{"compound": "hydroxylated α-Al₂O₃(0001) termination with 15.3 μ-OH/nm²", "system": "In atom (in CH3In; bonded to C, and to 3 O of the surface) of the adsorbed product of the step O-H* + O-InMe2* → (O)2InMe* + CH4 (earlier: InMe3 binds at O-H and loses Me as CH4), coverage = 0.73/nm2", "method": "r²SCAN on r²SCAN+rVV10 geometries", "remark": "the product may have lower forms", "net Bader charge of the indium atom in the ground state [e]": 1.66, "Bader charge on In in the core-hole state, including the charge of the hole [e]": 2.11, "Bader electrons gained by the adsorbate upon core-hole creation (overestimates the charge transfer)": 0.34}
{"compound": "WC", "space_group": "P-6m2", "system": "added In atom, having taken the site of one C, which it pushed off", "method": "r²SCAN", "q_Bader(In) [e]": 0.10, "magnetic moment on the In atom [μ_B]": 0, "relaxation volume [Å3]": 22.0, "shortest In-C interatomic distance [Å]": 2.07, "shortest In-W interatomic distance [Å]": 2.34}
{"compound": "pristine InP(110)", "system": "surface In atom (bonded to 3 P, and to N of the adsorbate; 0.4 Å below the adsorbate-free surface's top heavy atom) beside the adsorbed product of the step Ti(NMe2)4 → Ti(NMe2)3* + NMe2*, coverage = 0.68/nm2", "method": "r²SCAN on r²SCAN+rVV10 geometries", "remark": "the product may have lower forms", "net Bader charge of the indium atom in the ground state [e]": 0.98, "Bader charge on In in the core-hole state, including the charge of the hole [e]": 1.13}
{"compound": "In atom inserted into amorphous In₂O₃", "system": "in charge state +3, mean value across supercells", "method": "r²SCAN", "remark": "a learned potential made the glass", "Bader charge of indium (In) at the beginning of the diffusion hop [e]": 1.93, "net magnetic moment (spin) before the hop [μ_B]": 0.0, "d_min(In–X), X = any atom, migration initial state [Å]": 2.04, "elastic strain energy of the glass network at the start of migration [eV]": 3.71}
{"compound": "In atom inserted into amorphous Y₂O₃", "system": "net charge 0, mean of per-cell minimum-energy sites", "method": "r²SCAN", "remark": "a learned potential made the glass", "QTAIM charge of In [e]": 0.17, "spin moment of the whole cell (N↑ − N↓) [μ_B]": 1}